DFT results

formula	case	functional	remark	result
SiO2(101) (α-cristobalite, 4.9 single silanols/nm²)	band of the O-C stretch of CH3 bonded to O (the lower in wavenumber of 2 such; one mode per cell) at the reacting site after the step O-Hf(OMe)3* → O-HfH(OMe)2* + H2C=O (earlier: Hf(OMe)4 monomer binds at O-H and loses OMe as MeOH), lateral cell size 1.6 nm²	r²SCAN+rVV10	such values missed their lab check in r2SCAN+rVV10; the product may have lower forms	harmonic wavenumber 1054 cm-1; harmonic wavenumber with D in place of H 1038 cm-1
Si(111) slab bearing a single chemisorbed OH on every top-layer atom	band of the symmetric Mo-O stretch of O bonded to Mo (one mode per cell) at the reacting site after the step O-H* + MoO2Cl2 → O-MoO2Cl* + HCl, lateral cell size 1.2 nm²	PBEsol	an idealized termination; the product may have lower forms	harmonic wavenumber 964 cm-1
hydroxylated monoclinic HfO2(-111), with 2.3 terminal OH and 2.3 bridging OH per nm²	band of the C-C stretch of CH3 bonded to C (one mode per cell) at the reacting site after the step O-H* + ZnEt2 → O-ZnEt* + C2H6, 1.3 nm² cell	PBEsol	such values missed their lab check in r2SCAN+rVV10; the product may have lower forms	harmonic wavenumber 1001 cm-1